First-principles data

We ran detailed balance with unit sticking on r2SCAN+rVV10//rev-vdW-DF2 on HI adsorbed on Ir(111) (remark: the same calculation in rev-vdW-DF2 missed its lab check on binding energies; some starts fell apart, so it may be short-lived) and found that its log10(k_des/s⁻¹) at 200 °C is 5.9, its log10(k_des/s⁻¹) at 300 °C is 7.3 and its log10(k_des/s⁻¹) at 400 °C is 8.3.
When interstitial Co in 4H-SiC [P63mc] (net spin 1 μB at charge 0 and 0 μB at charge -1) is calculated with DFT-r2SCAN (remark: one charge is never the lowest (negative U); such barriers missed their lab check, and real ones can be far lower), the classical electron capture barrier at charge 0 from the configuration coordinate diagram is 0.78 eV, the non-radiative electron-capture barrier by Marcus theory, starting from charge state 0 is 0.65 eV and the Marcus barrier for valence-band hole capture by the -1 charge state is 0.89 eV.
When a Zn atom (bonded to 4 O; 3.89 Å from the defect) at an O vacancy holding one H (charge -1; as H on metal; the missing O was bonded to 1 In, 1 Ga and 2 Zn; nearest metals Zn at 1.8 Å, In at 2.0 Å, Ga at 2.2 Å, Zn at 2.3 Å and In at 3.4 Å) in a-InGaZnO4 (cooling rate 270 K/ps) is calculated with LAK on r2SCAN geometries (remark: such values missed their lab check; a learned potential made the glass; it may ionize in a larger cell; metals trap two of the electrons, and in HSE06 such forms are almost never as stable as charge +1; includes a lasting rearrangement of the glass), the ⁶⁷Zn NMR quadrupolar coupling parameter C_Q is 31.1 MHz.
When the gas-phase reaction [Sc(NMe2)3]2 → 2 Sc(NMe2)3 is calculated with a collision-limit estimate on r2SCAN-D4//PBE0-D3(BJ) (remark: not checked against measurements), the upper bound on log10(k∞/s⁻¹) at 200 °C is -7.1, the upper bound on log10(k∞/s⁻¹) at 300 °C is -2.5 and the upper bound on log10(k∞/s⁻¹) at 400 °C is 0.7.
When Cl on O's site in a stack of amorphous HfO2 between TiN(001) electrodes with 5.2 more O per nm² (9.6 Å from the electrode's outer plane at interface 1, in the amorphous HfO2, at a site bonded to 4 Hf, 8.6×10¹³ per cm²) is calculated with DFT-r2SCAN (remark: one site in one model), the charge state adopted at the electrode's Fermi energy is 1 e, the number of electrons the electrode gains from the defect, from Bader analysis is 0.34, the Bader partial charge of Cl is -0.70 e and the nearest-neighbour distance of the Cl atom (Cl–Hf) is 2.47 Å.
When the reaction WO2(C2H5)Cl* → WO2(C2H4)Cl* + H* on W(110) is calculated with harmonic transition-state theory on rev-vdW-DF2 (remark: this method missed its lab check on barriers), the log10 k_fwd (s⁻¹) at 200 °C is 4.0, the log10 k_fwd (s⁻¹) at 300 °C is 5.5, the log10 k_fwd (s⁻¹) at 400 °C is 6.5 and the log₁₀(k_−1/s⁻¹), reverse step, per site with θ = 1 for each reacting adsorbate, T = 300 °C is -1.9.
We ran PBE0-D3(BJ)/SMD//B3LYP-D4 with 12 explicit outer waters on the conversion of aqueous [Mn(H2O)6]²⁺ to [Mn(HO2)(H2O)5]⁺ by uptake of HO2⁻ and loss of H2O (ligand, in any protonation state: peroxide) (remark: the same calculation in ωB97M-V/SMD missed its lab check; the method's mean absolute error on like measurements is 2.2 log units) and found that its log stability constant (log₁₀ K) at 25 °C is 3.0.
We ran r2SCAN on HSE06 geometries on titanium in an interstitial position in monoclinic HfO2 (charge +1, spin 1/2, about Ci symmetry, nucleus: O with 1 Ti at 2.02 Å and 3 Hf at 2.15 to 2.17 Å, 2.02 Å from the atom with the most spin, mean of 2 alike) and found that its ¹⁷O quadrupole coupling constant is 1.05 MHz and its spin density integrated over the atom's Voronoi cell is 0.037 electrons.
We ran r2SCAN+rVV10 on a surface Ru atom (bonded to 9 Ru, and to Ti of the adsorbate; 0.1 Å below the adsorbate-free surface's top heavy atom) beside intact adsorbed TiCl4 on adsorbate-free Ru(0001) (adsorbed at an areal density of 0.99/nm²) and found that its length of the shortest ruthenium–ruthenium bond is 2.56 Å, its longest Ru-Ru bond distance is 2.73 Å and its interatomic distance of the Ru-Ti bond (substrate to adsorbate) is 2.18 Å.
We ran harmonic transition-state theory on rev-vdW-DF2 on W(CH3)6(a) → W(CH2)(CH3)5(a) + H(a) on the Si-terminated (112) face of the tetragonal polymorph of WSi2 (remark: this method missed its lab check on barriers; only an estimate, as no saddle converged) and found that its log10 k_fwd (s⁻¹) at 200 °C is 6.5, its log10 k_fwd (s⁻¹) at 300 °C is 7.4, its log10 k_fwd (s⁻¹) at 400 °C is 7.9, its log₁₀(k_−1/s⁻¹), reverse step, per site with θ = 1 for each reacting adsorbate, T = 300 °C is -2.1 and its log10 of the reaction probability per gas-surface collision at 300 °C is -4.4.
We ran PW6B95-D3(BJ)//ωB97X-D3(BJ) on the gas-phase reaction Hf(CH3)2Cp2 + Si(NH2)4 → Hf(CH3)(NH2)Cp2 + Si(CH3)(NH2)3 (second reactant: a molecular model of an amino group; surface modeled: silicon nitride) (remark: not checked against measurements; another of the model's groups binds in the highest saddle, which may lie too low) and found that its enthalpy barrier at 298 K with respect to the free reactants on the singlet potential energy surface is 64.0 kJ mol⁻¹.
We ran DFT-PBEsol on polar orthorhombic ZrO2 (space group 29) with a cation-site Ti fraction of 6.25% (one Zr30Ti2O64 quasi-random supercell as a single-domain (001) film, equibiaxial strain of +3%, Voigt axes set with 1 on the long axis and 3 on the polarization vector counted from the fluorite structure) (remark: not checked against measurements) and found that its e33 piezoelectric coefficient is -2.59 C/m², its e31 piezoelectric coefficient is -4.26 C/m², its e32 piezoelectric coefficient is -2.80 C/m², its e15 piezoelectric coefficient is -0.83 C/m² and its e24 piezoelectric coefficient is 0.55 C/m².
We ran HSE06-D3(BJ)//r2SCAN+rVV10 on the reaction PH3(g) → PH2* + H* (dissociative adsorption; PH2 goes to the Si atom and H to the Ge atom) at two neighbouring rebonded atoms at a step's foot (bare Si and bare Ge) on otherwise hydrogen-terminated Si(001) 2x1 surface with rebonded SB-type steps (4.73 nm² surface cell) (remark: r2SCAN+rVV10 missed its lab check on barriers) and found that its E_a from the adsorbed state is 0.21 eV, its transition state energy with respect to the isolated reactants is -1.10 eV and its ΔE‡_rev is 1.27 eV.
We ran DFT-HSE06 on an O vacancy with one H inside, in amorphous InZnO (cation ratio In:Zn = 5:1) (Fermi level at the conduction-band minimum, relative to ½O2 and ½H2) (remark: a learned potential made the glass; not checked against measurements; some of its traps are shallow in r2SCAN, and may ionise in a larger cell) and found that its σ of the defect formation energy E^f over all sampled sites for q = -1 is 0.65 eV.
We ran PW6B95-D3(BJ)//ωB97X-D3(BJ) on the reactant-complex minimum on the gas-phase potential energy surface for the addition WO2Cl2 + N2H4 → WO(NH2NH)(OH)Cl2 (singlet state) (remark: not checked against measurements) and found that its ΔH_298 with respect to the isolated reactants is -92.9 kJ mol⁻¹.
When the overall reaction Mo(PF3)6(g) + 4 SiH3Cl(g) = MoSi2(s) + 6 PF3(g) + 2 SiCl2(g) + 6 H2(g) is calculated with ωB97M(2) with measured sublimation enthalpies and rev-vdW-DF2's formation energy of the solid (remark: the same calculation in ωB97M-V missed its lab check), the reaction enthalpy at 298 K is 4.13 eV.
When the etch step (*O)Si(CH3)3 + HCl(g) → *OH + SiCl(CH3)3(g) (HCl breaking the last Si-O back bond) on hydroxylated α-cristobalite SiO2(101) (4.9 OH/nm², single silanols) (1.63 nm² surface cell) is calculated with HSE06-D3(BJ)//r2SCAN+rVV10 with a CCSD(T) cluster correction (remark: r2SCAN+rVV10 missed its lab check on barriers), the E_a (from the adsorbed state) is 1.27 eV, the barrier height relative to the separated reactants is 1.10 eV, the energy barrier for the back reaction from the adsorbed product complex is 1.23 eV and the effective barrier (largest energy rise from an earlier to a later state along the pathway, including desorption) is 1.27 eV.
We ran r2SCAN+rVV10 on nonpolar layered hexagonal Al0.75Sc0.25N in which the layers are held flat, zinc substitutes for 12.5% of the cations and 4.17% of the nitrogen sites are left empty to compensate (zero stress, one Al30Sc12Zn6N46 special quasirandom structure (SQS)) (remark: not checked against measurements) and found that its relative energy with respect to the wurtzite phase is 76.5 meV per formula unit.
We ran r2SCAN+rVV10 on the reaction Ru(tmm)(CO)3 → Ru(tmm)(CO)2* + CO (Ru(tmm)(CO)3 = tricarbonyl(trimethylenemethane)ruthenium) at a full inhibitor layer of aniline (bound by aniline + OH* → C6H6N* + H2O; 2.3 per nm²), less one molecule per cell, on hydroxylated m-ZrO2(-111) with 4.5 bridging OH/nm² (1.33 nm² supercell) (remark: not checked against measurements) and found that its energy of the adsorbed products relative to the separated reactants is 0.17 eV and its overall reaction energy, separated reactants to separated products is 0.10 eV.
When an F atom (bonded to Ge of the surface; F-surface Ge 1.77 Å) of reacted XeF2 (split into Xe (with no bond to the surface) and 2 × F (on Ge)) on clean Ge(100)-p(2×2) surface with asymmetric dimers (adsorbed at an areal density of 0.78/nm²) is calculated with HSE06 ΔSCF on r2SCAN+rVV10 geometries (remark: its lab check passed, but had no case like this; other products may be lower), the F 1s core-electron binding energy (CEBE) from the adsorbate-free substrate's vacuum level on a scale anchored to one measured line is 688.35 eV.
When paired Y_Hf and V_O at the 180° DW on (010) in o-HfO2 (Pca2_1) (Pbca-type DW (tetragonal-mode reversal, no polar-layer shift), charge state +1, complex at (0, 0, 0) and (0.25, -0.25, 0.25) of the nonpolar parent, 3-coordinate O site, 53 Å² of DW per complex) is calculated with PBEsol on r2SCAN+rVV10 geometries (remark: not checked against measurements; uncorrected for its images' field, which can attract the wall), the binding energy between defect and domain wall, E_b > 0 for attraction is 0.029 eV and the magnitude of the defect energy difference between the two domains is 0.000 eV.
When 1T-PtSe2 monolayer, free-standing, with one top-side Se point vacancy and one Sn atom (as-landed position, atom supplied from below) is calculated with r2SCAN+rVV10, the Bader effective charge of Sn, positive for electron loss is 0.89 e, the site-projected moment of Sn (Hirshfeld scheme) is 0.00 Bohr magnetons, the net spin moment is 0 Bohr magnetons, the shortest Sn-Se distance is 2.68 Å and the shortest Sn-Pt distance is 2.76 Å.
When SiBrCl adsorbed on Si-terminated ZrSi2(021) (axes c < a < b) is calculated with RPBE//rev-vdW-DF2 (remark: the same calculation in rev-vdW-DF2 missed its lab check; some starts fell apart, so it may be short-lived), the formation energy relative to HCl(g), SiH4(g), HBr(g) and H2(g) is -1.78 eV.
We ran scalar-relativistic r2SCAN on a pair of neutral Y and I atoms in vacuum (lowest electronic state found, interaction energy divided by the bare nuclear Coulomb repulsion) (remark: not checked against measurements) and found that its screening function at r = 1.4 Å is 0.00285, its screening function at r = 1.5 Å is 0.00214, its screening function at r = 1.6 Å is 0.00157, its screening function at r = 1.8 Å is 0.000746, its screening function at r = 2 Å is 0.000241 and its screening function at r = 2.2 Å is -5.73e-05.